First-principles data

## rock-salt chromium mononitride, point defect Pt_Cr, substitution level 1/16
LDA results
remark: not the ground state; doubtful: it includes the strain energy of another functional's geometry
substitution energy E_sub: 4.65 eV

## Hf3Zr2C2N3 (I4mm), (110) facet, film 9.1 angstroms in thickness
HSE06 results
remark: doubtful: it includes the strain energy of another functional's geometry
surface energy per unit area: 1.59 J m⁻²